Calculated properties

formula  system  theory  remark  result
amorphous InGaZnO4 quenched at 270 K/ps  O atom (bonded to 1 In, 1 Ga and 1 Zn; 2.77 Å from the defect) at an O vacancy holding one H (charge +1; as H on metal; the missing O was bonded to 1 In, 1 Ga and 2 Zn; nearest metals Ga at 1.9 Å, Zn at 2.0 Å, In at 2.1 Å, Zn at 2.6 Å and Ga at 3.5 Å)  HSE06 on r2SCAN geometries  such values missed their lab check; a learned potential made the glass; the sign means little, as η is near 1  C_Q(¹⁷O) 4.81 MHz
amorphous 4:1:1 indium-gallium-zinc oxide  O atom (bonded to 4 In at 2.08 to 2.31 Å), quenched, defect-free, sample ID 2  r2SCAN with semicore states  such values missed their lab check; a learned potential made the glass  C_Q(¹⁷O) -1.76 MHz
amorphous 5:1:3 indium-gallium-zinc oxide  O atom (bonded to 1 In and 2 Ga at 1.85 to 2.20 Å), quenched, defect-free, sample ID 2  HSE06 on r2SCAN geometries  such values missed their lab check; a learned potential made the glass  C_Q(¹⁷O) 5.05 MHz
amorphous In-Ga-Zn oxide (In:Ga:Zn = 2:1:2)  O atom (bonded to 3 In; 2.97 Å from the defect) at an O vacancy holding one H (charge +1; as H on metal; the missing O was bonded to 3 In and 1 Ga; nearest metals Ga at 1.8 Å, In at 2.4 Å, In at 2.5 Å, In at 2.5 Å and Ga at 3.6 Å)  LAK on r2SCAN geometries  such values missed their lab check; a learned potential made the glass  C_Q(¹⁷O) 4.94 MHz
amorphous In-Ga-Zn oxide (In:Ga:Zn = 2:1:1)  O atom (bonded to 1 In and 3 Zn at 2.01 to 2.13 Å), defect-free, quenched sample 1  HSE06 on r2SCAN geometries  such values missed their lab check; a learned potential made the glass  C_Q(¹⁷O) -3.51 MHz
amorphous 1:3:2 indium-gallium-zinc oxide  O atom (bonded to 2 Ga and 1 Zn at 1.83 to 1.94 Å), quenched, defect-free, sample ID 2  LAK on r2SCAN geometries  such values missed their lab check; a learned potential made the glass  C_Q(¹⁷O) 4.71 MHz
amorphous In-Ga oxide (In:Ga = 3:1)  O atom (neighbours In at 2.18 Å (which has 5 O), In at 2.20 Å (6 O), In at 2.22 Å (5 O), In at 2.40 Å (6 O); 2.4 Å from the defect) at an O vacancy holding one H (charge +1; as H on metal; the missing O was bonded to 4 In; nearest metals In at 2.0 Å, In at 2.4 Å, In at 2.5 Å, In at 2.6 Å and In at 3.2 Å)  LAK on r2SCAN geometries  such values missed their lab check; a learned potential made the glass  C_Q(¹⁷O) -1.50 MHz; quadrupolar asymmetry parameter ηQ 0.51
amorphous 1:2:1 indium-gallium-zinc oxide  O atom (bonded to 3 Ga; 3.55 Å from the defect) at an O vacancy holding two H (charge 0; as two H on metals; the missing O was bonded to 1 In, 2 Ga and 1 Zn; nearest metals Zn at 1.9 Å, Ga at 2.0 Å, In at 2.2 Å, Ga at 3.0 Å and Ga at 3.2 Å)  r²SCAN  such values missed their lab check; a learned potential made the glass; includes a lasting rearrangement of the glass  C_Q(¹⁷O) 4.55 MHz; quadrupolar asymmetry parameter ηQ 0.39